Crystal	Case	Theory	Remark	Result
a shorted capacitor of wurtzite GaN (0001) between Ta-ended TaC(111) electrodes	8 cation planes thick, rock-salt TaC strained to fit the film, single domain, at the interface that the polarization points away from	r2SCAN+rVV10	not checked against measurements; an interface reacted	areal density of contacts from the film's N to the electrode's Ta 11.4 per nm²; shortest length of contacts from the film's N to the electrode's Ta 2.10 Å; mean length of contacts from the film's N to the electrode's Ta 2.10 Å; areal density of contacts from the film's Ga to the electrode's Ta 34.2 per nm²; shortest length of contacts from the film's Ga to the electrode's Ta 3.27 Å; mean length of contacts from the film's Ga to the electrode's Ta 3.28 Å
wurtzite-type Al0.75Y0.25N(0001) capacitor with N-terminated TaN(111) electrodes at zero bias	8 cation planes thick, ordered alloy with zigzag chains of the rarer cation, rock-salt TaN strained to fit the film, abrupt single-domain model, at the interface that the polarization points away from	r2SCAN+rVV10	not checked against measurements; the electrode is strained by up to 7.8%; an electrode reconstructed	areal density of contacts from the film's N to the electrode's Ta 10.7 per nm²; shortest length of contacts from the film's N to the electrode's Ta 2.04 Å; mean length of contacts from the film's N to the electrode's Ta 2.12 Å; areal density of contacts from the film's Y to the electrode's N 2.7 per nm²; shortest length of contacts from the film's Y to the electrode's N 2.36 Å; mean length of contacts from the film's Y to the electrode's N 2.36 Å
a shorted capacitor of wurtzite Ga0.67Sc0.33N (0001) between N-ended TaN(111) electrodes	8 cation planes thick, ordered alloy with zigzag chains of the rarer cation, rock-salt TaN strained to fit the film, abrupt single-domain model, at the interface that the polarization points away from	r2SCAN+rVV10	not checked against measurements; the electrode is strained by up to 6.5%; an electrode reconstructed	areal density of contacts from the film's N to the electrode's Ta 7.0 per nm²; shortest length of contacts from the film's N to the electrode's Ta 1.95 Å; mean length of contacts from the film's N to the electrode's Ta 1.95 Å; areal density of contacts from the film's Sc to the electrode's N 3.5 per nm²; shortest length of contacts from the film's Sc to the electrode's N 2.66 Å; mean length of contacts from the film's Sc to the electrode's N 2.66 Å
wurtzite-type Al0.75Sc0.25N(0001) capacitor with Ta-terminated TaN(111) electrodes at zero bias	8 cation planes thick, ordered alloy with zigzag chains of the rarer cation, rock-salt TaN strained to fit the film, abrupt single-domain model, at the interface that the polarization points away from	r2SCAN+rVV10	not checked against measurements; an electrode reconstructed	areal density of contacts from the film's N to the electrode's Ta 11.1 per nm²; shortest length of contacts from the film's N to the electrode's Ta 2.04 Å; mean length of contacts from the film's N to the electrode's Ta 2.07 Å; areal density of contacts from the film's Al to the electrode's Ta 25.1 per nm²; shortest length of contacts from the film's Al to the electrode's Ta 3.03 Å; mean length of contacts from the film's Al to the electrode's Ta 3.22 Å